The (010) surface of Ba4PdTaO8 (Cmmm) (ending in 2 O over 2 Ba) was studied in r²SCAN, where its tensile surface stress averaged over directions equals 1.6 N/m. Within r2SCAN+rVV10, the (107) surface of Sr3Pd4Bi4 (Immm) (ending in Pd over Pd and 2 Bi) is found to have a tensile surface stress averaged over directions of 0.6 N/m. Within r²SCAN, MnNb₄S₈ (101̄0) (P6₃/mmc) (top layer half a layer of Nb, then 2 S) is found to have a tensile surface stress averaged over directions of 1.1 N/m. Within r²SCAN, C15 CaNi₂ (111) (top layer half a layer of Ni, then Ca) is found to have a tensile surface stress averaged over directions of 2.5 N/m. Within r²SCAN, the (001) surface of ThSi (Pnma) (ending in ThSi over ThSi) is found to have a tensile surface stress averaged over directions of 0.8 N/m. The (110) surface of In (I4/mmm) (ending in half a plane of In over In) was studied in r²SCAN, where its tensile surface stress averaged over directions equals 0.7 N/m. Within r²SCAN, YNiGe₂ (001) (Cmcm) (top layer YNiGe₂, then YNiGe₂) is found to have a tensile surface stress averaged over directions of 2.5 N/m. Ca₂Zn₃Ga (010) (Cm) (top layer Ca₂Zn₃Ga, then Ca₂Zn₃Ga) was studied in r²SCAN, where its tensile surface stress averaged over directions equals 1.0 N/m. The (10-11) surface of CsNdTe2 (R-3m) (ending in half a plane of Cs over Te) was studied in r2SCAN+rVV10 (remark: 4f levels left out), where its tensile surface stress averaged over directions equals 0.3 N/m. Within r²SCAN, the (100) surface of LaMgGe (P4/nmm) (ending in half a plane of LaMgGe over LaMgGe) is found to have a tensile surface stress averaged over directions of 0.9 N/m. TmCuSi (101̄0) (P6₃/mmc) (top layer half a layer of Tm, then CuSi) was studied in r²SCAN, where its tensile surface stress averaged over directions equals -0.3 N/m. Within r²SCAN, the (101) facet of Ba122 (BaFe₂As₂) (I4/mmm) (top layer As, then Fe) is found to have a tensile surface stress averaged over directions of 0.1 N/m. Within r²SCAN, the (010) facet of barium zinc fluoride (BaZnF₄) (Cmc2₁) (top layer F, then F and Ba) is found to have a tensile surface stress averaged over directions of 0.3 N/m. The (001) surface of La6Bi2Sb3Se (C2/m) (ending in half a plane of Se over La) was studied in r2SCAN+rVV10, where its tensile surface stress averaged over directions equals -0.4 N/m. Within r²SCAN, Ti₄ZnGa₃ (102) (Fmmm) (top layer Ti₄ZnGa₃, then Ti₄ZnGa₃) is found to have a tensile surface stress averaged over directions of 2.7 N/m. The (10-2) surface of W17O47 (P2/m) (ending in O over O) was studied in r²SCAN, where its tensile surface stress averaged over directions equals 2.7 N/m. Within r²SCAN, the (111̄) facet of holmium niobate (HoNbO₄) (C2/c) (top layer O, then Ho) (remark: 4f levels left out) is found to have a tensile surface stress averaged over directions of 1.2 N/m. Zr₂NiP (101̄) (P2₁/m) (top layer 2 Zr, then NiP) was studied in r²SCAN, where its tensile surface stress averaged over directions equals 1.5 N/m. Within r²SCAN, the (001) surface of Ag2GeO3 (P212121) (ending in Ag over O) is found to have a tensile surface stress averaged over directions of -0.6 N/m. Within r²SCAN, AgAuP₃ (010) (C2/m) (top layer half a layer of Ag, then 2 P) is found to have a tensile surface stress averaged over directions of -0.1 N/m. Within r²SCAN, TiGeSi (110) (Cmcm) (top layer Ti, then Si) is found to have a tensile surface stress averaged over directions of 1.4 N/m. LaNiSn₂ (010) (Cmcm) (top layer Sn, then La) was studied in r²SCAN, where its tensile surface stress averaged over directions equals 0.5 N/m. The (001) surface of FeCoP (Pnma) (ending in Fe over P) was studied in r²SCAN, where its tensile surface stress averaged over directions equals 1.7 N/m. β-CoGa (110) (top layer CoGa, then CoGa) was studied in r²SCAN, where its tensile surface stress averaged over directions equals 3.1 N/m.